hybrid DFT (HSE06) run on ScGaCO (space group R-3m) finished: a-axis length = 3.286 Å, lattice constant c = 30.59 Å, density = 4.972 g/cc, mean nearest-neighbour (NN) spacing = 2.048 Å
DFT-PBEsol run on Cd3ZnS3Te (space group Pm), -1% biaxial strain in the (010) plane finished: lowest zone-center optical phonon frequency (negative if imaginary) = 39.26 1/cm
DFT (r2SCAN) run on Rh4Zr4AsP3 (space group #215) finished: average high-frequency dielectric constant = 14.89, orientationally averaged refractive index in the long-wavelength limit = 3.859, birefringence (n_e − n_o) = 0.000
HISS+SOC run on lithium tetraiodozincate (Li2ZnI4) (space group #65) finished: calculated band gap E_g = 2.9 eV
r²SCAN+D3(BJ)-ATM run on magnesium cadmium telluride (Mg2CdTe3) (space group #36) finished: atomic volume = 34 Å³ per atom
TPSS run on RbNaCdSe2 (space group I-4m2) finished: calculated lowest direct band-gap energy E_dir = 1.359 eV
DFT-PBEsol run on magnesium cadmium tin sulfide (MgCdSnS3) (space group #156), ε_biax = +1% in the (11-20) plane, all other strains zero finished: lowest zone-center optical phonon frequency (negative if imaginary) = 62.35 1/cm
MS-B86bl run on zirconium(IV) sulfide (ZrS2) (space group #186), ε_[0001] = +2.4%, uniaxial finished: calculated band gap E_g = 1.4 eV; vs experimental value: unstrained ZrS2 (P-3m1): band gap = 1.82 eV
DFT (LDA) run on TaSiTe (space group #129) finished: electronic density of states near the Fermi level (within about 0.4 eV) = 0.451 states/eV per atom
SevenNet-l3i5 (machine-learned potential) run on tantalum niobium carbide (Ta4Nb2C3) (space group #157) finished: formation energy per atom = -0.6 eV/atom
MACE-MPA-0 (machine-learned potential) run on barium strontium calcium oxide (BaSrCa2O4) (space group #65) finished: incompressibility = 86 GPa
hybrid DFT (HSE06) run on Rb4HClBr2 (space group #10), ε_[001] = -1%, uniaxial finished: calculated band gap E_g = 4.5 eV